[scalar-relativistic r2SCAN] isolated neutral Se–Nb diatomic system, for the lowest state found, signed by the polarity of the niobium end: dipole moment μ at an interatomic distance of 1.3 Å = -1.01 D, dipole moment μ at an interatomic distance of 1.4 Å = 0.00 D, dipole moment μ at an interatomic distance of 1.5 Å = 0.81 D, dipole moment μ at an interatomic distance of 1.6 Å = 1.48 D, dipole moment μ at an interatomic distance of 1.8 Å = 2.55 D, dipole moment μ at an interatomic distance of 2 Å = 3.49 D
[PBE0-D3(BJ)] gaseous ReCp(CO)2(py), py: pyridine: molecular dipole = 6.72 D, E_HOMO = -5.47 eV, theoretical HOMO–LUMO gap = 3.66 eV, zero-point vibrational energy = 507.7 kJ mol⁻¹, S°_298 = 511 J/(mol K), harmonic wavenumber of the strongest infrared band = 1975 cm⁻¹
[PBE0-D3(BJ)] gaseous Ru(CO)3: molecular dipole = 2.65 D, E_HOMO = -6.51 eV, theoretical HOMO–LUMO gap = 3.43 eV, zero-point vibrational energy = 64.8 kJ mol⁻¹, S°_298 = 365 J/(mol K), harmonic wavenumber of the strongest infrared band = 2071 cm⁻¹
[scalar-relativistic r2SCAN] isolated neutral C–Ga diatomic system, for the lowest state found, signed by the polarity of the gallium end: dipole moment μ at an interatomic distance of 0.125 Å = -0.91 D, dipole moment μ at an interatomic distance of 0.15 Å = -0.65 D, dipole moment μ at an interatomic distance of 0.2 Å = 0.11 D, dipole moment μ at an interatomic distance of 0.25 Å = 1.01 D, dipole moment μ at an interatomic distance of 0.3 Å = 1.97 D, dipole moment μ at an interatomic distance of 0.35 Å = 2.67 D
[ωB97X-D3(BJ)] gaseous Mo(cyclo[CH2CHCHCHCHCHCH])(CO)2: μ_tot = 3.88 D
[PBE0-D3(BJ)] gaseous LaCp2(NiPr2): molecular dipole = 1.27 D, E_HOMO = -5.39 eV, theoretical HOMO–LUMO gap = 4.57 eV, zero-point vibrational energy = 943.5 kJ mol⁻¹, S°_298 = 616 J/(mol K), harmonic wavenumber of the strongest infrared band = 782 cm⁻¹
[scalar-relativistic r2SCAN] isolated neutral V–Co diatomic system, for the lowest state found, signed by the polarity of the cobalt end: dipole moment μ at an interatomic distance of 1.1 Å = -1.07 D, dipole moment μ at an interatomic distance of 1.2 Å = -1.43 D, dipole moment μ at an interatomic distance of 1.3 Å = -1.59 D, dipole moment μ at an interatomic distance of 1.4 Å = -1.67 D, dipole moment μ at an interatomic distance of 1.5 Å = -1.68 D, dipole moment μ at an interatomic distance of 1.6 Å = -1.69 D
[PBE0-D3(BJ)] gaseous N2: magnitude of the electric dipole moment, μ = 0.00 D, E_HOMO = -12.20 eV, theoretical HOMO-LUMO gap = 11.69 eV, ZPE = 14.8 kJ mol⁻¹, absolute entropy at 298 K and standard pressure = 191 J/(mol K)
[rev-vdW-DF2] gaseous Zn(tmeda)(C3H9SSi)2 (C3H9SSi has SMILES C[Si](C)(C)[S-]), from the crystal with space group C2/c, 6 formula units per primitive cell, an ordered model of a disordered crystal: total dipole moment μ_tot = 6.02 D, mean Zn–S bond distance = 2.245 Å, mean Zn–N bond distance = 2.246 Å
[scalar-relativistic r2SCAN] isolated neutral Si–Ga diatomic system, for the lowest state found, signed by the polarity of the gallium end: dipole moment μ at an interatomic distance of 1.8 Å = 1.14 D, dipole moment μ at an interatomic distance of 2 Å = 0.55 D, dipole moment μ at an interatomic distance of 2.2 Å = 0.80 D
[PBE0-D3(BJ)] gaseous [In(OtBu)]2: molecular dipole = 0.00 D, E_HOMO = -5.52 eV, theoretical HOMO–LUMO gap = 4.58 eV, zero-point vibrational energy = 657.0 kJ mol⁻¹, S°_298 = 559 J/(mol K), harmonic wavenumber of the strongest infrared band = 1218 cm⁻¹
[ωB97X-D3(BJ)] gaseous Hf(OSiF(OSiH3)2)Cl3: μ_tot = 1.37 D
[ωB97X-D3(BJ)] gaseous Ir(HCOO)F5: μ_tot = 6.29 D
[ωB97M-V without VV10//ωB97X-D3(BJ)] gaseous Rh(thd)(CO), name: carbonyl(2,2,6,6-tetramethyl-3,5-heptanedionato)rhodium: μ_tot = 2.79 D
[ωB97M-V without VV10//ωB97X-D3(BJ)] gaseous AlH3(AsH3), name: (arsine)trihydridoaluminium: μ_tot = 3.80 D
[rev-vdW-DF2] gaseous ZnCl2, from the crystal with space group P21/c, 12 formula units per primitive cell: total dipole moment μ_tot = 0.00 D, lowest harmonic vibrational frequency = 107 cm⁻¹
[ωB97M-V without VV10//ωB97X-D3(BJ)] gaseous GeMe3(OAc), name: (acetato)trimethylgermane: μ_tot = 1.89 D
[ωB97M-V without VV10//ωB97X-D3(BJ)] gaseous Ru(CO)4(PF3), name: tetracarbonyl(trifluorophosphine)ruthenium: μ_tot = 0.54 D
[scalar-relativistic r2SCAN] isolated neutral Li–B diatomic system, for the lowest state found, signed by the polarity of the boron end: dipole moment μ at an interatomic distance of 1.2 Å = -3.37 D, dipole moment μ at an interatomic distance of 1.3 Å = -3.37 D, dipole moment μ at an interatomic distance of 1.4 Å = -3.46 D, dipole moment μ at an interatomic distance of 1.5 Å = -3.64 D, dipole moment μ at an interatomic distance of 1.6 Å = -3.89 D, dipole moment μ at an interatomic distance of 1.8 Å = -5.29 D
[scalar-relativistic r2SCAN] isolated neutral C–Mo diatomic system, for the lowest state found, signed by the polarity of the molybdenum end: dipole moment μ at an interatomic distance of 0.9 Å = 0.62 D, dipole moment μ at an interatomic distance of 1 Å = 2.15 D, dipole moment μ at an interatomic distance of 1.1 Å = 2.95 D, dipole moment μ at an interatomic distance of 1.2 Å = 3.59 D, dipole moment μ at an interatomic distance of 1.3 Å = 4.16 D, dipole moment μ at an interatomic distance of 1.4 Å = 4.62 D
[ωB97M-V without VV10//ωB97X-D3(BJ)] gaseous Ta(SH)2, name: bis(sulfanyl)tantalum (remark: a ground state's spin is unsure): μ_tot = 1.44 D
[ωB97M-V without VV10//ωB97X-D3(BJ)] gaseous BBr2I, name: dibromoiodoborane: μ_tot = 0.09 D
[scalar-relativistic r2SCAN] an isolated pair of neutral Ni and Sn atoms, lowest electronic state found, positive if the Sn end is positive: dipole moment μ at an interatomic distance of 0.3 Å = 1.64 D, dipole moment μ at an interatomic distance of 0.35 Å = 0.89 D, dipole moment μ at an interatomic distance of 0.4 Å = 1.81 D, dipole moment μ at an interatomic distance of 0.45 Å = 0.68 D, dipole moment μ at an interatomic distance of 0.5 Å = -0.77 D, dipole moment μ at an interatomic distance of 0.6 Å = -1.01 D
[scalar-relativistic r2SCAN] isolated neutral Al–Sr diatomic system, for the lowest state found, signed by the polarity of the strontium end: dipole moment μ at an interatomic distance of 1.1 Å = 4.78 D, dipole moment μ at an interatomic distance of 1.2 Å = 5.12 D, dipole moment μ at an interatomic distance of 1.3 Å = 5.43 D, dipole moment μ at an interatomic distance of 1.4 Å = 5.82 D, dipole moment μ at an interatomic distance of 1.5 Å = 6.23 D, dipole moment μ at an interatomic distance of 1.6 Å = 6.60 D